Simulation summary

PBEsol ΔSCF on r2SCAN+rVV10 geometries predicts that a surface Hf atom (bonded to 6 O, and to N of the adsorbate; 1.5 Å below the adsorbate-free surface's top heavy atom; one of 2 alike) beside the adsorbed product of the step O-H* + Ta(NtBu)(NEt2)3 → O-Ta(NtBu)(NEt2)2* + HNEt2 on hydroxylated monoclinic HfO2(-111), with 2.3 terminal OH and 2.3 bridging OH per nm² (coverage 0.76 per nm²) (remark: its lab check passed, but had no case like this; its calibration, in a metal, may not carry over; the product may have lower forms; less sure for a transition metal in a compound) has a binding energy E_b of the hafnium 4f7/2 level with respect to the vacuum level of the surface without adsorbates (calibrated to one measured line) of 20.84 eV.